* Li2RuO3 [C2/m, no. 12]: r2SCAN shear elastic modulus 81.4 GPa, Young's modulus (Y) 202 GPa, negative ratio of transverse to axial strain 0.24, ρ 5.18 g/cm³, B 126 GPa, universal elastic anisotropy index 0.59
* La2Ni3AuSi4 [P-4m2, no. 115]: r2SCAN shear elastic modulus 69.0 GPa, Young's modulus (Y) 176 GPa, negative ratio of transverse to axial strain 0.27, ρ 7.52 g/cm³, B 130 GPa, universal elastic anisotropy index 0.46
* Sr2Rh4GaGe3 [P-4m2, no. 115]: r2SCAN shear elastic modulus 42.7 GPa, Young's modulus (Y) 114 GPa, negative ratio of transverse to axial strain 0.34, ρ 7.76 g/cm³, B 116 GPa, universal elastic anisotropy index 0.24
* barium monoferrite (BaFe2S4): r2SCAN shear elastic modulus 16.7 GPa, Young's modulus (Y) 42.3 GPa, negative ratio of transverse to axial strain 0.27, ρ 3.90 g/cm³, B 30.6 GPa, universal elastic anisotropy index 1.8
* La12Mn5C15 [P-62m, no. 189]: r2SCAN shear elastic modulus 50.6 GPa, Young's modulus (Y) 129 GPa, negative ratio of transverse to axial strain 0.28, ρ 6.20 g/cm³, B 96.5 GPa, universal elastic anisotropy index 0.87
* Cd2Ru2O7 [Fd-3m, no. 227]: r2SCAN shear elastic modulus 89.5 GPa, Young's modulus (Y) 231 GPa, negative ratio of transverse to axial strain 0.29, ρ 6.88 g/cm³, B 181 GPa, universal elastic anisotropy index 0.05
* Ag3Sb [Pmm2]: r2SCAN shear elastic modulus 16.2 GPa, Young's modulus (Y) 45.6 GPa, negative ratio of transverse to axial strain 0.41, ρ 9.38 g/cm³, B 80.1 GPa, universal elastic anisotropy index 1.7; vs measured: density 9.74 g/cm³ (dyscrasite)
* ScIr2Ga [P4/mmm, no. 123]: r2SCAN shear elastic modulus 75.9 GPa, Young's modulus (Y) 203 GPa, negative ratio of transverse to axial strain 0.34, ρ 13.8 g/cm³, B 207 GPa, universal elastic anisotropy index 1.4
* CaCoAgGe [P4/nmm]: r2SCAN shear elastic modulus 21.0 GPa, Young's modulus (Y) 56.3 GPa, negative ratio of transverse to axial strain 0.34, ρ 5.97 g/cm³, B 57.4 GPa, universal elastic anisotropy index 5.4
* La2Mo2Ge2C [C2/m, no. 12]: r2SCAN shear elastic modulus 57.3 GPa, Young's modulus (Y) 146 GPa, negative ratio of transverse to axial strain 0.28, ρ 7.39 g/cm³, B 107 GPa, universal elastic anisotropy index 0.79
* LaRhGe2Si [I4mm, no. 107]: r2SCAN shear elastic modulus 56.4 GPa, Young's modulus (Y) 145 GPa, negative ratio of transverse to axial strain 0.28, ρ 7.18 g/cm³, B 110 GPa, universal elastic anisotropy index 0.02
* Ba2GaGeAs [P21/m, no. 11]: r2SCAN+rVV10 shear elastic modulus 10.6 GPa, Young's modulus (Y) 28.2 GPa, negative ratio of transverse to axial strain 0.32, ρ 4.93 g/cm³, B 22.2 GPa, universal elastic anisotropy index 10
* ZnBeTe2 [Cm]: r2SCAN+rVV10 shear elastic modulus 32.6 GPa, Young's modulus (Y) 81.9 GPa, negative ratio of transverse to axial strain 0.26, ρ 5.45 g/cm³, B 56.4 GPa, universal elastic anisotropy index 0.49
* Gd5Bi3 [P63/mcm, no. 193]: r2SCAN+rVV10 shear elastic modulus 30.1 GPa, Young's modulus (Y) 77.4 GPa, negative ratio of transverse to axial strain 0.29, ρ 9.88 g/cm³, B 59.9 GPa, universal elastic anisotropy index 0.43
* Y2Ni2Sb [P4/mbm]: r2SCAN shear elastic modulus 37.0 GPa, Young's modulus (Y) 97.9 GPa, negative ratio of transverse to axial strain 0.32, ρ 6.99 g/cm³, B 92.0 GPa, universal elastic anisotropy index 0.13
* CaIn4SnSe8 [R3m, no. 160]: r2SCAN+rVV10 shear elastic modulus 7.2 GPa, Young's modulus (Y) 20.6 GPa, negative ratio of transverse to axial strain 0.44, ρ 5.25 g/cm³, B 53.0 GPa, universal elastic anisotropy index 5.0